Computed values

InMgCa in Pnma / AM05 (remark: doubtful: it includes the strain energy of another functional's geometry) / heat of formation -0.3 eV/atom
W₂Si in Fddd / HSE06 hybrid DFT (remark: doubtful: it includes the strain energy of another functional's geometry) / heat of formation -0.1 eV/atom
CsBaTeF in P4/nmm / HSE06 hybrid DFT / heat of formation -2.2 eV/atom
TaCo2Al in Fm-3m / OFR2 (remark: doubtful: it includes the strain energy of another functional's geometry) / heat of formation -0.5 eV/atom
HfRb₂F₆ in P3̄m1 / DFT (PBEsol) / heat of formation -3.5 eV/atom
Ga2SeS in R3m / r2SCAN+D3(BJ) / heat of formation -0.7 eV/atom
YHOSe in P2₁/m / r2SCAN+D3(BJ)-ATM / heat of formation -2.2 eV/atom
SrAgBi in F-43m / PET-MAD-S 1.6 (machine-learned potential) / heat of formation -0.7 eV/atom
In₂AlPdPt₂Zr₃ in Amm2 / DFT (PBEsol) / heat of formation -0.9 eV/atom
Sc4FeBi in C2/c / DFT (PBEsol) / heat of formation -0.4 eV/atom
NiIr₂Sc₃ in P4/mmm / HSE06 hybrid DFT (remark: doubtful: it includes the strain energy of another functional's geometry) / heat of formation -1.0 eV/atom
IrSr₄O₆ in R3̄c / BLYP (remark: doubtful: it includes the strain energy of another functional's geometry) / heat of formation -2.4 eV/atom